Simulation summary

1. Ta3B4 (Immm): mBEEF density of states within about 0.4 eV of the Fermi level 0.267 states/eV per atom
2. trigonal Ag₂Mn₂TiSe₆ (P3̄1m): DFT-PBEsol density of states within about 0.4 eV of the Fermi level 0.585 states/eV per atom, spin polarisation near the Fermi level 30.17 %, largest spin moment on one atom 3.504 μB
3. orthorhombic Ba₃Ir₄Ge₁₆ (Fmmm), neutral Ge-site vacancy (site 1 of 4), supercell of 46 atoms: DFT-PBEsol density of states within about 0.4 eV of the Fermi level 0.403 states/eV per atom
4. monoclinic AlB₃PAs₃ (Pm), neutral antisite P on the Al sublattice, supercell of 32 atoms: GFN1-xTB (tight binding) density of states within about 0.4 eV of the Fermi level 0.023 states/eV per atom
5. orthorhombic WMoSiGe₃ (Amm2), Ge-site Zn (next to 2 Ge, 3 Mo, 3 Si and 2 W), 1 of 18 replaced: hybrid DFT (HSE06) density of states within about 0.4 eV of the Fermi level 0.212 states/eV per atom
6. tetragonal Ru₃CuAl₄ (P4/mmm), neutral O interstitial, supercell of 32 atoms: SCAN+rVV10 density of states within about 0.4 eV of the Fermi level 0.392 states/eV per atom
7. tetragonal TaMo (P4/nmm): mBEEF density of states within about 0.4 eV of the Fermi level 0.679 states/eV per atom
8. tetragonal Co₅Pd₃ (I4/mmm), Co-site Zn (next to 8 Co and 4 Pd), 1 of 20 replaced: HLE17 density of states within about 0.4 eV of the Fermi level 0.851 states/eV per atom, spin polarisation near the Fermi level -74.45 %, net spin moment of the cell 37.3 μB, largest spin moment on one atom 1.896 μB
9. tetragonal ScZnGa₅ (P4/mmm), neutral antisite Ga on the Zn sublattice, supercell of 28 atoms: DFT (r2SCAN) density of states within about 0.4 eV of the Fermi level 0.342 states/eV per atom
10. tetragonal Sr₂Pd₄SnSb₃ (P4̄m2), neutral O interstitial, supercell of 30 atoms: hybrid DFT (HSE06) density of states within about 0.4 eV of the Fermi level 0.375 states/eV per atom
11. NbMo2 (Fd-3m): HSE12s density of states within about 0.4 eV of the Fermi level 0.819 states/eV per atom
12. La2AgCu3Al4 (P-4m2), neutral Al vacancy (site 3 of 3), 30-atom cell: DFT (r2SCAN) density of states within about 0.4 eV of the Fermi level 0.592 states/eV per atom
13. trigonal HfZrTi₄N₆ (P3m1), N-site F (site 2 of 6), 1 of 24 replaced: hybrid DFT (HSE06) density of states within about 0.4 eV of the Fermi level 0.314 states/eV per atom
14. hexagonal Ti₂CAs (P6₃/mmc), As-site Al, 12.5% Al substitution: DFT (r2SCAN) density of states within about 0.4 eV of the Fermi level 0.497 states/eV per atom
15. trigonal In₄AsSb₃ (P3m1): BEEF-vdW density of states within about 0.4 eV of the Fermi level 0.063 states/eV per atom
16. hexagonal Ti₇BiGa₄N₄ (P6̄m2), intermediate defect pair: OFR2 density of states within about 0.4 eV of the Fermi level 0.509 states/eV per atom
17. MgCu2-type CeNi₂, Ce-site La, 1 of 8 replaced: hybrid DFT (HSE06) density of states within about 0.4 eV of the Fermi level 1.042 states/eV per atom
18. Nb4N5 (I4/m), C substituting for N (5-fold site), 1 in 20: r²SCAN+D3(BJ) density of states within about 0.4 eV of the Fermi level 0.213 states/eV per atom
19. hexagonal WC, W-site Sc, 1 of 18 replaced: DFT-PBEsol density of states within about 0.4 eV of the Fermi level 0.307 states/eV per atom
20. orthorhombic IrRhAu₄Zn₁₀ (Cmmm): SCAN+rVV10 density of states within about 0.4 eV of the Fermi level 0.261 states/eV per atom
21. tetragonal La₂Zn₄SnGe₃ (P4̄m2), neutral Zn-site vacancy (site 3 of 3), supercell of 30 atoms: r²SCAN+D3(BJ)-ATM+SOC density of states within about 0.4 eV of the Fermi level 0.267 states/eV per atom
22. tetragonal Pd₅Ag₂Te (I4mm), Te-site Br, 1 of 4 replaced: HISS density of states within about 0.4 eV of the Fermi level 0.267 states/eV per atom
23. Ba2Au4ZnGe3 (P-4m2): r²SCAN+SOC density of states within about 0.4 eV of the Fermi level 0.417 states/eV per atom
24. hexagonal Hf₃Zr₂Ge₃ (P6₃/mcm), Ge-site As, 1 of 12 replaced: DFT-PBEsol density of states within about 0.4 eV of the Fermi level 0.525 states/eV per atom
25. tetragonal Ti₄CrWGa₄ (P4/m): PBEsol+SOC density of states within about 0.4 eV of the Fermi level 0.680 states/eV per atom, largest spin moment on one atom 2.823 μB, largest orbital moment on one atom, in size 0.027 μB
26. Mg2TiGa (P4/mmm), Mo substituting for Ti, 1 in 8: DFT (r2SCAN) density of states within about 0.4 eV of the Fermi level 0.492 states/eV per atom
27. monoclinic Y₃PtNi₈ (Cm): MS1 density of states within about 0.4 eV of the Fermi level 0.882 states/eV per atom
28. cubic Nb₃W₅ (Im3̄m), neutral antisite W on the Nb sublattice, supercell of 32 atoms: OFR2 density of states within about 0.4 eV of the Fermi level 0.501 states/eV per atom
29. tetragonal ScNbPd₆ (P4/mmm), Pd-site Au (next to 4 Nb and 8 Pd), 1 of 24 replaced: r²SCAN+rVV10 density of states within about 0.4 eV of the Fermi level 0.519 states/eV per atom
30. hexagonal MgRh₆SiAs₃ (P6̄m2), Mg-site Cd, 25% Cd substitution: AM05 density of states within about 0.4 eV of the Fermi level 0.467 states/eV per atom
31. Co₂AsTe₂, As-site Sn in a sheet, 1 of 7 replaced: r²SCAN+SOC density of states within about 0.4 eV of the Fermi level 0.492 states/eV per atom
32. MoZn6 (Fm-3m), Cu substituting for Zn, 1 in 24: vdW-DF3-opt1 density of states within about 0.4 eV of the Fermi level 0.706 states/eV per atom